Simulation summary

Crystal & System & Functional & Remark & Result \\
\hline
hydroxylated m-ZrO$_2$($\bar{1}$11), bridging OH coverage 4.5 nm⁻² & reaction C2H5O* + H2O → EtOH + OH* at a full inhibitor layer of ethanol (bound by EtOH + OH* → C2H5O* + H2O; 4.5 per nm²), in-plane cell area 1.33 nm², pressure of the gas 10 Pa & transition-state theory on HSE06-D3(BJ)//r2SCAN+rVV10 & r2SCAN+rVV10 missed its lab check on layers' densities and losses; a lower path may exist; other bonds change too & log10 of the net rate per site in s⁻¹, ignoring competing reactions (150 °C) 0.7; log10 of the net rate per site in s⁻¹, ignoring competing reactions (250 °C) 2.4; log10 of the net rate per site in s⁻¹, ignoring competing reactions (350 °C) 2.8; log10 of the net rate per site in s⁻¹, ignoring competing reactions (450 °C) 2.8 \\
amorphous Al2O3 with 7.2 OH per nm² & reaction O-H* + MoCl5 → O-MoCl4* + HCl at a full inhibitor layer of benzoic acid (bound by PhCOOH + OH* → C7H5O2* + H2O; 4.5 per nm²), 1.11 nm² cell, gas at 10 Pa & transition-state theory on rev-vdW-DF2//r2SCAN+rVV10 & not checked against measurements; from a constrained structure, not a true saddle; one patch of a glass that a learned potential made; the final products' energy is unknown; the slab has a lower form; with estimated vibrations & log10 of the net rate per site in s⁻¹, ignoring competing reactions (250 °C) -45.0; log10 of the net rate per site in s⁻¹, ignoring competing reactions (400 °C) -35.5; log10 of the net rate per site in s⁻¹, ignoring competing reactions (550 °C) -29.4 \\
amine-functionalized monoclinic HfO$_2$(001) bearing 3.8 bridging NH$_2$ and 3.8 bridging OH groups per square nanometer & reaction Hf(NMe2)4 → HfC8H24N4(H)* (in which the surface's O-H bond parts, with what it took from the surface in brackets; Hf(NMe2)4 = tetrakis(dimethylamido)hafnium), in-plane cell area 1.06 nm², pressure of the gas 10 Pa & transition-state theory on r2SCAN+rVV10 & this method missed its lab check on sticking probabilities; crowded by its periodic images; the product can fall back, so it assumes a further step that takes 1 s; the slab has a lower form; with estimated vibrations & log10 of the net rate per site in s⁻¹, ignoring competing reactions (150 °C) 3.7; log10 of the net rate per site in s⁻¹, ignoring competing reactions (250 °C) -0.6; log10 of the net rate per site in s⁻¹, ignoring competing reactions (350 °C) -3.7; log10 of the net rate per site in s⁻¹, ignoring competing reactions (450 °C) -5.9 \\
(2×1)-O/W(110) with 1/2 ML of O at 3-fold sites & reaction MoCl5 → MoCl4* + Cl*, in-plane cell area 1.13 nm², pressure of the gas 10 Pa & transition-state theory on optB88-vdW//r2SCAN+rVV10 & r2SCAN+rVV10 missed its lab check on sticking probabilities; an upper limit; no saddle was found & log10 of the net rate per site in s⁻¹, ignoring competing reactions (150 °C) 4.2; log10 of the net rate per site in s⁻¹, ignoring competing reactions (250 °C) 4.1; log10 of the net rate per site in s⁻¹, ignoring competing reactions (350 °C) 4.1; log10 of the net rate per site in s⁻¹, ignoring competing reactions (450 °C) 4.1 \\
bare Ru(0001) surface & reaction CoCp2 → Co(C5H5)* + C5H5* (CoCp2 = bis(cyclopentadienyl)cobalt) at a full inhibitor layer of bis(dimethylamino)dimethylsilane (bound by SiMe2(NMe2)2 → SiC6H17N2* + ½ H2; 1.9 per nm²), in-plane cell area 1.57 nm², pressure of the gas 10 Pa & transition-state theory on optB88-vdW//r2SCAN+rVV10 & not checked against measurements; from a constrained structure, not a true saddle; the inhibitors move aside, over an unknown barrier; the product can fall back, so it assumes a further step that takes 1 s; with estimated vibrations & log10 of the net rate per site in s⁻¹, ignoring competing reactions (150 °C) -18.5; log10 of the net rate per site in s⁻¹, ignoring competing reactions (250 °C) -17.8; log10 of the net rate per site in s⁻¹, ignoring competing reactions (350 °C) -17.3 \\
a-SiO$_2$ in the dried state (surface concentration of free OH: 1.4/nm²) with Si sites that are strained and exposed & reaction O-H* + HfCl4 → O-HfCl3* + HCl at a full inhibitor layer of (dimethylamino)trimethylsilane (bound by SiMe3(NMe2) → SiC3H9* + C2H6N*; 0.7 per nm²), in-plane cell area 1.45 nm², pressure of the gas 10 Pa & transition-state theory on HSE06-D3(BJ)//r2SCAN+rVV10 & not checked against measurements; one patch of a glass that a learned potential made; the slab has a lower form; with estimated vibrations & log10 of the net rate per site in s⁻¹, ignoring competing reactions (150 °C) 4.0; log10 of the net rate per site in s⁻¹, ignoring competing reactions (250 °C) 3.5; log10 of the net rate per site in s⁻¹, ignoring competing reactions (350 °C) 3.0 \\
wurtzite ZnO(0001) surface hydroxylated with 5.6 OH/nm² at bridging sites & reaction Ru(tmm)(CO)3 → RuC7H6O3* (in which the surface's O-H bond parts; Ru(tmm)(CO)3 = tricarbonyl(trimethylenemethane)ruthenium) at a full inhibitor layer of (dimethylamino)trimethylsilane (bound by SiMe3(NMe2) + H* → SiC3H9* + C2H7N; 2.8 per nm²), less one molecule per cell,, in-plane cell area 1.44 nm², pressure of the gas 10 Pa & transition-state theory on r2SCAN+rVV10 & not checked against measurements; other bonds change too; the polar slab has an unscreened field; the product can fall back, so it assumes a further step that takes 1 s; with estimated vibrations & log10 of the net rate per site in s⁻¹, ignoring competing reactions (150 °C) -1.8; log10 of the net rate per site in s⁻¹, ignoring competing reactions (250 °C) -4.3; log10 of the net rate per site in s⁻¹, ignoring competing reactions (350 °C) -6.1 \\
TiN (100), bare & reaction [C6H5N]H* + Ru(EtCp)(NC4H4) → [C6H5N]Ru(NC4H4)* + EtCpH (Ru(EtCp)(NC4H4) = (ethylcyclopentadienyl)(pyrrolyl)ruthenium) at a full inhibitor layer of aniline (bound by aniline → C6H6N* + ½ H2; 4.5 per nm²), less one molecule per cell,, in-plane cell area 1.78 nm², pressure of the gas 10 Pa & transition-state theory on rev-vdW-DF2//r2SCAN+rVV10 & not checked against measurements; from a constrained structure, not a true saddle; the final products' energy is unknown; with estimated vibrations & log10 of the net rate per site in s⁻¹, ignoring competing reactions (150 °C) -33.3; log10 of the net rate per site in s⁻¹, ignoring competing reactions (250 °C) -27.2; log10 of the net rate per site in s⁻¹, ignoring competing reactions (350 °C) -22.9 \\
bare Cu(110) surface & reaction [C6H5N]H* + Hf(NMe2)4 → [C6H5N]Hf(NMe2)3* + HNMe2 (Hf(NMe2)4 = tetrakis(dimethylamido)hafnium) at a full inhibitor layer of aniline (bound by aniline → C6H6N* + ½ H2; 3.7 per nm²), less one molecule per cell,, in-plane cell area 1.08 nm², pressure of the gas 10 Pa & transition-state theory on optB88-vdW//r2SCAN+rVV10 & not checked against measurements; with estimated vibrations & log10 of the net rate per site in s⁻¹, ignoring competing reactions (150 °C) 1.5; log10 of the net rate per site in s⁻¹, ignoring competing reactions (250 °C) 0.2; log10 of the net rate per site in s⁻¹, ignoring competing reactions (350 °C) -0.7 \\
W native oxide, modeled as a-WO$_3$ with 4.1 OH/nm² & reaction MoCl5 → MoCl4* + Cl* at a full inhibitor layer of acetic acid (bound by AcOH + OH* → C2H3O2* + H2O; 3.4 per nm²), less one molecule per cell,, in-plane cell area 1.46 nm², pressure of the gas 10 Pa & transition-state theory on optB88-vdW//r2SCAN+rVV10 & not checked against measurements; a higher saddle may lie on the way; an unconfirmed saddle; one patch of a glass that a learned potential made; the product can fall back, so it assumes a further step that takes 1 s; with estimated vibrations & log10 of the net rate per site in s⁻¹, ignoring competing reactions (250 °C) -0.9; log10 of the net rate per site in s⁻¹, ignoring competing reactions (400 °C) -3.7; log10 of the net rate per site in s⁻¹, ignoring competing reactions (550 °C) -5.4 \\
AlN(0001), with NH2 on three in four of the top Al atoms and NH3 on the rest, carrying the product of N-H* + MoCp2H2 → N-MoH2(C5H5)* + CpH & reaction MoH2(C5H5)* + H2 → MoH3* + CpH, in-plane cell area 1.00 nm², pressure of the gas 10 Pa & transition-state theory on r2SCAN+rVV10 & not checked against measurements; a higher saddle may lie on the way; a spin crossing wasn't calculated; the polar slab has an unscreened field; the precursor's own reaction is doubtful; the product can fall back, so it assumes a further step that takes 1 s & log10 of the net rate per site in s⁻¹, ignoring competing reactions (150 °C) -13.0; log10 of the net rate per site in s⁻¹, ignoring competing reactions (250 °C) -11.3; log10 of the net rate per site in s⁻¹, ignoring competing reactions (350 °C) -9.6; log10 of the net rate per site in s⁻¹, ignoring competing reactions (450 °C) -7.4 \\
bare TiC(100) & reaction RuO4 → RuO2* + O* + O*, 1.21 nm² cell, gas at 10 Pa & transition-state theory on optB88-vdW//r2SCAN+rVV10 & r2SCAN+rVV10 missed its lab check on sticking probabilities; a structure isn't fully relaxed; its electronic state is in doubt; the path was followed in a higher electronic state & log10 of the net rate per site in s⁻¹, ignoring competing reactions (150 °C) -2.3; log10 of the net rate per site in s⁻¹, ignoring competing reactions (250 °C) 0.7; log10 of the net rate per site in s⁻¹, ignoring competing reactions (350 °C) 2.7; log10 of the net rate per site in s⁻¹, ignoring competing reactions (450 °C) 3.8 \\